Crystal; Symmetry; System; Theory; Remark; Result
amorphous InGaZnO_x (In/Ga/Zn molar ratio 1/3/2); -; "In atom (bonded to 6 O; to 5 O without the defect; 3.59 Å from the defect) at an O vacancy (charge +2; the missing O was bonded to 2 In, 1 Ga and 1 Zn; nearest metals In at 2.1 Å, Ga at 2.2 Å, Zn at 2.5 Å, Zn at 3.6 Å and In at 3.6 Å)"; HSE06 on r²SCAN geometries; "such values missed their lab check, which had only other elements; a learned potential made the glass"; ¹¹⁵In NMR quadrupolar coupling parameter C_Q -321 MHz
the gas-phase dissociation TiCl(NH2)⁻ → TiCl + NH2⁻; -; -; ωB97M-V//ωB97X-D3(BJ); not checked against measurements; fragmentation energy at 0 K 4.23 eV
Rh3Se8; R-3, #148; at the r2SCAN equilibrium geometry; HSE; -; "ρ₀λ product along a (constant mean free path approximation) 27.7 ×10⁻¹⁶ Ω m²; ρλ along the c axis at constant λ 219 ×10⁻¹⁶ Ω m²; resistivity scaling figure of merit ρλ (constant-λ approximation, from orientation-averaged σ) 39.0 ×10⁻¹⁶ Ω m²"
LiMg2Ga; Fm-3m, #225; at the r2SCAN equilibrium geometry; r²SCAN + spin-orbit coupling + Boltzmann transport with a constant relaxation time; the same calculation in r2SCAN missed its lab check on Hall coefficients for a constant mean free path; ordinary Hall coefficient for ωcτ ≪ 1 at 295 K (RH < 0 for electrons) 7.43 ×10⁻¹⁰ m³/C
monoclinic gallium(III) oxide; -; Na_Ga, octahedral Ga site, -2 charge state, free-carrier scattering neglected, defect concentration 1×10²⁰ cm⁻³, directionally averaged; r²SCAN + T-matrix and Boltzmann transport; "this method missed its lab check on dopants that give free carriers; the defect's scattering is probably a little low; probably a little high, from the phonon mesh"; "relative decrease in lattice thermal conductivity κL at 300 K 12 %; additional thermal resistivity at 300 K 7.3 m K/kW"
the reaction Al(CH3CH(CH2)CH3)3Cl* + Rh(CO)2* → Al(CH3CH(CH2)CH3)2Cl* + Rh(CH3CH(CH2)CH3)(CO)2* on Al/Rh-terminated RhAl(110); -; -; harmonic transition-state theory on r²SCAN+rVV10//rev-vdW-DF2; the same calculation in rev-vdW-DF2 missed its lab check on barriers; "log₁₀(k1/s⁻¹), forward step, per site with θ = 1 for each adsorbed reactant, T = 200 °C 4.3; log₁₀(k1/s⁻¹), forward step, per site with θ = 1 for each adsorbed reactant, T = 300 °C 5.7; log₁₀(k1/s⁻¹), forward step, per site with θ = 1 for each adsorbed reactant, T = 400 °C 6.7"
alpha-quartz SiO2; P3221; interstitial O, in its lowest form at each charge; HSE; "the supercell may bias an open shell's anisotropy; not checked against measurements"; "defect level E(0/-1) − Ev, hydrostatic strain with ΔV/V₀ = -1.5% 4.163 eV; defect level E(0/-1) − Ev, hydrostatic strain with ΔV/V₀ = +1.5% 4.208 eV; defect level E(0/-1) − Ev, (001) biaxial strain of -2% 4.169 eV; ε(0/-1) − E_VBM for the lowest-energy orientation under [100] uniaxial stress at -1% strain 4.164 eV; ε(0/-1) − E_VBM for the lowest-energy orientation under [100] uniaxial stress at +1% strain 4.157 eV"
Ti8C5; R-3m; r2SCAN structure; GGA-PBEsol; -; "ρ₀λ product along a (constant mean free path approximation) 34.7 ×10⁻¹⁶ Ω m²; ρλ along the c axis at constant λ 37.9 ×10⁻¹⁶ Ω m²; resistivity scaling figure of merit ρλ (constant-λ approximation, from orientation-averaged σ) 35.7 ×10⁻¹⁶ Ω m²"
perovskite SrZrO3 with 2 Ca for Sr in 8 formula units; -; one quasi-random cell, stress-free, space group P21/m, pseudocubic axes a ≤ b ≤ c, single domain at 0 K and fixed strain; DFT-LDA; the same calculation in r2SCAN+rVV10 missed its lab check; "orientationally averaged static dielectric constant 33.5; static εr (E ∥ a) 38.6; static relative permittivity along the b axis 33.3; εc(0) 28.6"
silicon carbodiimide nitride; Aea2, #41; B_i; G₀W₀@r²SCAN + r²SCAN relaxation energies; "a lower state may be missing; the host's gap may be too narrow; not converged with the cell's size; not checked against measurements"; "(+/0) defect level above the top of the valence band 3.53 eV; (0/-) defect level above the top of the valence band 3.96 eV; (-/2-) defect level above the top of the valence band 4.83 eV"
near-interface Al_Ga plus H in an a-HfO2/a-InGaZnO4 stack; -; 1.0 angstroms inside the InGaZnO4 (amorphous) from interface 1; HISS; "one site in one model; not checked against measurements"; "detachment energy of hydrogen as a free atom when the Fermi level lies at the valence band edge of amorphous InGaZnO4 6.82 eV; H binding energy with EF at midgap of a-InGaZnO4 (free-atom reference, positive = bound) 5.05 eV; binding energy of H relative to a free H atom (positive if bound), Fermi level at the CBM of amorphous InGaZnO4 3.27 eV"
gaseous NbCl5(NH3)⁺; -; doublet, cation of: amminepentachloroniobium; ωB97X-D3(BJ); -; ZPE correction 1.274 eV
Dy2O3; Ia-3; B on O's site; G₀W₀@r²SCAN + r²SCAN relaxation energies; "the host's gap may be too narrow; the carriers probably lie mostly on the host's atoms; not converged with the cell's size; not checked against measurements; 4f levels left out"; (3+/2+) defect level above the top of the valence band 3.74 eV
atomic bromine overlayer on ZrSi2(021) (Si termination, c < a < b); -; lateral cell area: 0.92 nm²; rev-vdW-DF2; -; "Φ(θ = 7.6 nm⁻²) 5.23 eV; mean net charge per adsorbate from Bader analysis, coverage 7.6 per nm² -0.55 e; Φ(θ = 8.7 nm⁻²) 5.54 eV; mean net charge per adsorbate from Bader analysis, coverage 8.7 per nm² -0.53 e; Φ(θ = 9.8 nm⁻²) 5.61 eV; mean net charge per adsorbate from Bader analysis, coverage 9.8 per nm² -0.53 e"
gaseous SiF(NH3)⁻; -; triplet, in loosely held pieces, anion of: amminefluorosilicon; ωB97M-V//ωB97X-D3(BJ); the singlet is spin-contaminated, so the true gap is probably about twice this; singlet–triplet splitting ΔEST (singlet minus triplet, no ZPE) 0.25 eV
H-transfer step from adsorbed CH3C(O)O to the Ru(10-11) surface, CH3C(O)O* → CH2C(O)O* + H*; -; -; harmonic transition-state theory on optB88-vdW//rev-vdW-DF2; the same calculation in rev-vdW-DF2 missed its lab check on barriers; "log10 of the forward rate constant in s⁻¹ at 200 °C 4.2; log10 of the forward rate constant in s⁻¹ at 300 °C 5.5; log10 of the forward rate constant in s⁻¹ at 400 °C 6.4; log10(k_rev/s⁻¹) at 300 °C, per site at unit coverages 5.8"
the aqueous cleavage of the Si-H bond of Si(GeH3)(SiH3)(OH)-H (a cluster model of SiGe) by OH⁻; -; 3 further explicit waters, etchant at 1 mol/L, associative path; ωB97M-V/SMD//B3LYP-D4; this method missed its lab check; "electronic energy of the reactant complex relative to the isolated reactants -77.1 kJ mol⁻¹; ΔE_elec of TS1 (Si–O formation, H transfer) vs. separated reactants -22.8 kJ mol⁻¹; electronic energy ΔE of the addition intermediate referenced to the free reactants -72.9 kJ mol⁻¹; electronic energy of the second transition state relative to the separated reactants (Si-H breaks and 2 H transfers) -18.6 kJ/mol; relative electronic energy of the product complex (separated reactants set to zero) -127.2 kJ mol⁻¹"
defect-free freestanding 1H-MoSe2 monolayer with one Ne atom on it; -; -; HSE06-D3(BJ) on r²SCAN+rVV10 geometries; r2SCAN+rVV10 missed its lab check on the few such cases measured; "physisorption energy (negative if bound) -0.043 eV; adsorption energy in the well inside the pore (vs. free gas, negative if bound) 7.10 eV"
amorphous In-Ga-Zn oxide (In:Ga:Zn = 1:3:6); -; O atom (neighbours Ga at 1.87 Å (which has 4 O), Zn at 1.92 Å (3 O), Zn at 1.95 Å (4 O), Zn at 2.14 Å (4 O)), defect-free, quenched sample 2, 1 eV broadening, energy scale calibrated to ZnO's measured peak; r²SCAN with half a core hole; "not checked against measurements; a learned potential made the glass"; "oxygen K-edge photoabsorption cross section at peak 1 of 3 1.21 Mb; O K-edge absorption cross section at the 2nd of 3 peaks 0.83 Mb; σ_abs at the 3rd of 3 O K-edge peaks 0.59 Mb"
polar orthorhombic ZrO2 (space group Pca2_1) with 3.12% of the cations replaced by Sc and 1.56% of the anions replaced by F; -; cell relaxed to zero stress, single Zr31ScO63F SQS, lowest-energy polarization inversion path found with no imposed uniformity, 32 f.u.; r²SCAN+rVV10; -; "V/N_cation at the transition state 33.94 Å^3; theoretical band-gap energy (at the transition state) 4.65 eV"
sinoite (disilicon dinitride oxide); -; V_O-V_O complex, charge -1, spin 1/2, about Cs symmetry, nucleus: Si with 3 N at 1.76 to 1.80 Å and 1 Si at 2.44 Å, 2.85 Å from the atom with the most spin, mean of 2 alike; PBEsol on HSE06 geometries; -; spin density integrated over the atom's Voronoi cell 0.147 electrons
gas-phase dissociative ionization e⁻ + Hf(iPr)Cl3 → Hf(iPr)Cl2⁺ (rearranged) + Cl + 2 e⁻; -; -; r²SCAN-D4//ωB97X-D3(BJ); not checked against measurements; thermodynamic threshold (T = 0 K) 12.01 eV
gas-phase dissociative ionization e⁻ + Rh(hfac)(C2H4)2 → Rh(C2H4)2 + hfac⁺ (rearranged) + 2 e⁻; -; hfac: hexafluoroacetylacetonato; B2GP-PLYP-D3(BJ)//ωB97X-D3(BJ); not checked against measurements; thermodynamic threshold (T = 0 K) 14.35 eV
polar orthorhombic (Pca21) HfO2 with In on 18.8% of the cation sites and compensating vacancies on 4.69% of the O sites; -; stress-free, one quasi-random Hf26In6O61 cell, lowest unconstrained path found for polarization reversal in 32 formula units; r²SCAN+rVV10; not checked against measurements; energy barrier to polarisation reversal, ΔEb 45.6 meV per formula unit